Computed values

With HSE06-D3(BJ)//r2SCAN+rVV10, we obtain for (tert-butyl)(dimethylamino)dimethylsilane adsorbed on amorphous HfO2 with 6.7 OH per nm² (1.19 nm² cell) (remark: not checked against measurements; one patch of a glass that a learned potential made) a molecular adsorption energy, E(surface + molecule) − E(surface) − E(molecule) of -1.33 eV.

Calculations on tetrakis(tert-butoxo)hafnium adsorbed on a full inhibitor layer of aniline (bound by aniline → C6H6N* + ½ H2; 1.9 per nm²), less one molecule per cell, on bare ruthenium(0001) (1.57 nm² cell) with r2SCAN+rVV10 (remark: not checked against measurements) yield a molecular adsorption energy, E(surface + molecule) − E(surface) − E(molecule) of -1.79 eV.

With r2SCAN+rVV10, we obtain for AlCl3 adsorbed on a full inhibitor layer of (dimethylamino)trimethylsilane (bound by SiMe3(NMe2) + H* → SiC3H9* + C2H7N; 2.8 per nm²), less one molecule per cell, on amorphous SiO2 with 4.1 OH per nm² (1.45 nm² cell) (remark: not checked against measurements; one patch of a glass that a learned potential made; the slab has a lower form) a molecular adsorption energy, E(surface + molecule) − E(surface) − E(molecule) of -1.50 eV.

With r2SCAN+rVV10, we obtain for MoCl5 adsorbed on a full inhibitor layer of HCOOH (bound by HCOOH + NH2* → CHO2* + NH3; 4.3 per nm²) on amorphous Si3N4 with 4.3 NH2 and 4.3 NH per nm² (1.16 nm² cell) (remark: not checked against measurements; one patch of a glass that a learned potential made; the slab has a lower form) a molecular adsorption energy, E(surface + molecule) − E(surface) − E(molecule) of -1.09 eV.

With optB88-vdW//r2SCAN+rVV10, we obtain for HfCl4 adsorbed on a full inhibitor layer of diethyl disulfide (bound by Et2S2 → 2 C2H5S*; 2.7 per nm²) on bare tungsten(110) (1.48 nm² cell) (remark: not checked against measurements) a molecular adsorption energy, E(surface + molecule) − E(surface) − E(molecule) of -0.62 eV.

Calculations on MoF6 adsorbed on a full inhibitor layer of (dimethylamino)trimethylsilane (bound by SiMe3(NMe2) + H* → SiC3H9* + C2H7N; 2.7 per nm²) on amorphous Al2O3 with 7.2 OH per 100 Å² of surface (1.11 nm² cell) with optB88-vdW//r2SCAN+rVV10 (remark: not checked against measurements; one patch of a glass that a learned potential made; the slab has a lower form) yield a molecular adsorption energy, E(surface + molecule) − E(surface) − E(molecule) of -0.63 eV.

With optB88-vdW//r2SCAN+rVV10, we obtain for MoO2Cl2 adsorbed on a full inhibitor layer of (dimethylamino)trimethylsilane (bound by SiMe3(NMe2) + H* → SiC3H9* + C2H7N; 2.7 per nm²) on Mo native oxide, modeled as a-MoO3 with 4.1 OH/nm² (1.46 nm² cell) (remark: not checked against measurements; a surface atom is drawn up, over an unknown barrier; one patch of a glass that a learned potential made) a molecular adsorption energy, E(surface + molecule) − E(surface) − E(molecule) of -0.50 eV.

With optB88-vdW//r2SCAN+rVV10, we obtain for benzotriazole adsorbed on clean (100)-oriented TiN surface (1.16 nm² cell) (remark: not checked against measurements) a molecular adsorption energy, E(surface + molecule) − E(surface) − E(molecule) of -1.53 eV.

With optB88-vdW//r2SCAN+rVV10, we obtain for TiI4 adsorbed on Si(100) (2×1) reconstructed surface with every dimer atom capped by one H (1.18 nm² cell) (remark: not checked against measurements) a molecular adsorption energy, E(surface + molecule) − E(surface) − E(molecule) of -0.62 eV.

With rev-vdW-DF2//r2SCAN+rVV10, we obtain for H2 adsorbed on hydroxylated monoclinic ZrO2(-111), with 4.5 bridging OH per nm², carrying the product of O-H* + Ru(EtCp)2 → O-Ru(EtCp)* + EtCpH (1.33 nm² cell) (remark: not checked against measurements; the precursor's own reaction is doubtful) a molecular adsorption energy, E(surface + molecule) − E(surface) − E(molecule) of -0.13 eV.

With r2SCAN+rVV10, we obtain for dichlorobis(cyclopentadienyl)hafnium adsorbed on a full inhibitor layer of butanethiol (bound by BuSH → C4H9S* + ½ H2; 6.1 per nm²) on bare copper(111) (1.48 nm² cell) (remark: not checked against measurements) a molecular adsorption energy, E(surface + molecule) − E(surface) − E(molecule) of -0.45 eV.